Calculated properties

Within r²SCANh, 6H-GaP in P63mc is found to have a formation energy from the elements of -0.55 eV atom⁻¹. Experiment gives GaP (sphalerite, F-43m) a formation enthalpy of -24.4 kcal/mol (298 K, dissociation pressure).
The (0001) surface plane of MgAl2Si2 in No. 164 was studied in r2SCAN, where its E_surf equals 0.69 J/m².
Gd3Si2B2 in No. 71 was studied in r2SCAN, where its calculated density equals 7.30 g cm⁻³, its signed distance to the hull of all other phases (positive above) equals 72 meV atom⁻¹, its E_coh equals 5.51 eV atom⁻¹ and its electronic DOS g(EF) equals 0.31 per eV per atom.
Within r2SCAN, Ti5SiSb2 in No. 140 is found to have a bulk modulus K of 131 GPa.
Within Boltzmann equation in the hybrid HSE06, La3MoO6 in R-3 is found to have a relative coherence contribution to the lattice thermal conductivity at 300 K (BTE, HSE06) of 5.65 % and a mode-averaged phonon linewidth normalized by frequency at 300 K with the HSE06 hybrid functional of 2.1 %.
The (201) surface of β1-NiZn in P4/mmm (no spin) was studied in r2SCAN, where its E_surf equals 1.92 J/m².
Na6Cu3Ti2GeO12 in No. 7 was studied in r²SCAN+U, where its calculated density equals 3.51 g cm⁻³ and its signed distance to the hull of all other phases (positive above) equals 97 meV atom⁻¹.
Within r2SCAN, Be2Mn2Al3Rh5Se16 in No. 10 is found to have an increase in Raman shift of the highest-energy Raman-allowed mode under a linear compression of 1% of 28.3 cm^-1.
The (11-24) surface plane of ZrTaB4 in No. 191 was studied in r2SCAN, where its E_vac − EF equals 4.00 eV.
Zr4TiTe4 in I4/m was studied in vdW-DF-cx, where its formation energy from the elements equals -0.85 eV atom⁻¹.
AgIn in No. 63 was studied in r²SCAN+rVV10, where its current spin polarization (I_maj − I_min)/(I_maj + I_min) equals 0.00 %, its Fermi velocity (RMS average) equals 12.57 10⁵ m/s, its lowest plasma frequency ωp along any direction equals 6.85 eV, its product of bulk resistivity and electron mean free path equals 11.1 10⁻¹⁶ Ω m², its ρ0λ along the optimal transport axis equals 10.2 10⁻¹⁶ Ω m² and its ρλ figure of merit along the least favorable axis equals 13.4 10⁻¹⁶ Ω m².
Within perturbation theory (r²SCAN), InS in No. 58 (temperature: 600, bands: hse06, carriers: holes, doping: 19) is found to have an ε∞ (AMSET input) of 7.8.
Within r2SCAN, Li2SiP2 in Fdd2 is found to have a calculated density of 1.99 g cm⁻³, a signed distance to the hull of all other phases (positive above) of 21 meV atom⁻¹ and an E_coh of 3.52 eV atom⁻¹.
K4Ga4Ge12Si7 in No. 218 (temperature: 300) was studied in r2SCAN, where its phonon thermal conductivity along the c axis at 300 K from r2SCAN Boltzmann transport calculations equals 5.59 W m-1 K-1.
SrPb4Se5 in P4/mmm was studied in r²SCAN+rVV10, where its calculated density equals 7.45 g cm⁻³, its signed distance to the hull of all other phases (positive above) equals 2 meV atom⁻¹ and its E_coh equals 3.80 eV atom⁻¹.
Within r2SCAN, the (311) surface of GdCo2 in Fd-3m is found to have an E_surf of 1.45 J/m².